orthorhombic MnAu2Sn6 (space group Immm), (110)-oriented surface, t_film = 11.1 Å / HSE06 hybrid DFT / computed electronic band gap: 0.0 eV
KGeF2Cl (space group P21/m), (010) surface, 5.9 Å film / r2SCAN+D3(BJ) / computed electronic band gap: 4.4 eV
Mg2C (space group Fm-3m), (111) surface, 18.8 Å film / LDA (VWN) / computed electronic band gap: 0.9 eV
Ti6Al2C, (111) film, about 14 Å thick (on the ordered crystal's own axes), with Cd for the outermost Al / PBEsol+DMFT / computed electronic band gap: 0.0 eV
triclinic HgTeCl (space group P-1), sheet, 1-layer-thick film / evGW0@r2SCAN / computed electronic band gap: 3.3 eV
trigonal ZrTiN2 (space group P-3m1) / TM / computed electronic band gap: 0.0 eV
tetragonal KCaAs (space group P4/nmm) / r2SCANh / computed electronic band gap: 2.3 eV
FeNiZn2 (space group P4/mmm) / r2SCAN+rVV10 / computed electronic band gap: 0.0 eV